Task: estimate the r²SCAN result for an O atom (bonded to 3 Ga; 3.07 Å from the defect) at an O vacancy with one H 3.9 Å away (charge +1; as H on metal; the missing O was bonded to 3 Ga; the metals nearest to the vacant site are Ga at 1.8 Å, Ga at 2.1 Å, Ga at 2.4 Å, Ga at 2.9 Å and Ga at 3.2 Å) in Ga-Zn-O in the amorphous phase (Ga:Zn at. ratio 5:1) (remark: not checked against measurements; a learned potential made the glass; without the cell's charged background, about 0.2 eV higher per unit of positive charge; with the core hole its sign may differ).
Answer: initial-state O 1s binding-energy shift (relative to its element's mean in the defect-free film) 0.08 eV and initial-state O 1s binding-energy shift (relative to the same atom without the defect) 0.01 eV

Task: estimate the r²SCAN result for an O atom (neighbours Ga at 1.82 Å (which has 4 O), Ga at 1.87 Å (4 O), Ga at 2.19 Å (5 O); 2.62 Å from the defect) at an O vacancy (charge +2; the missing O was bonded to 2 Ga and 1 Zn; nearest metals Ga at 1.6 Å, Ga at 2.4 Å, Zn at 2.7 Å, Ga at 3.0 Å and Ga at 3.5 Å) in amorphous In-Ga-Zn-O (In:Ga:Zn = 1:4:1) (remark: not checked against measurements; a learned potential made the glass; includes a lasting rearrangement of the glass; without the cell's charged background, about 0.2 eV higher per unit of positive charge; with the core hole its sign may differ).
Answer: initial-state O 1s binding-energy shift (relative to its element's mean in the defect-free film) 0.57 eV and initial-state O 1s binding-energy shift (relative to the same atom without the defect) 0.89 eV